[r2SCAN] Σ9 (110) twist grain boundary in fcc Ir: smallest distance between two Ir atoms = 2.45 Å